{"formula": "Mo₂CoBe₃", "sg": "P6₃/mmc", "xc": "r2SCAN", "largest atomic magnetic moment [Bohr magnetons]": 1.34, "saturation magnetic polarisation J_s [T]": 0.00, "modulus of the electron spin polarization P(E_F) [%]": 0.00, "energy by which FM order is favored over the best competing order [meV per magnetic atom]": -97}
{"formula": "ScTe", "sg": "P6₃/mmc", "xc": "r2SCAN", "width of the photon-energy interval showing hyperbolic behaviour [eV]": 0.00, "CIELAB chroma": 19, "perceptual lightness L*": 54, "redness (a*)": 19, "yellowness (b*)": 2, "minimum principal-axis plasma energy ħω_p,min [eV]": 1.84}
{"formula": "Sc₇Si₂Te₂", "sg": "Imm2", "xc": "r²SCAN+rVV10", "remark": "the magnetic order is undecided", "net magnetization [μB/atom]": 0.00}
{"formula": "NbSn(100) slab", "sg": "P2₁3", "xc": "r2SCAN", "surface energy γ [J/m^2]": 1.32}